DFT results

compound, symmetry, functional, remark, enthalpy of formation [eV/atom]
Mg3SiS, "Imma, orthorhombic", revTPSS, doubtful: it includes the strain energy of another functional's geometry, -0.5
SnPt2SrAs, "P2_1/m, monoclinic", LDA, doubtful: it includes the strain energy of another functional's geometry, -0.8
AlCo2Zr2, "Immm, orthorhombic", OFR2, doubtful: it includes the strain energy of another functional's geometry, -0.5
Ru3ZrHf2Ge2Si, "Amm2, orthorhombic", GGA-PBEsol, -, -0.9
IrBa2O6, "Fm-3m, cubic", HSE06, doubtful: it includes the strain energy of another functional's geometry, -1.4
GaIrV, "P-62m, hexagonal", HSE06, doubtful: it includes the strain energy of another functional's geometry, -0.6
CuNi3Ti2, "P-3m1, trigonal", GGA-PBEsol, -, -0.4
Al2Ga6P5Sb3, "R3m, rhombohedral", GGA-PBEsol, -, -0.2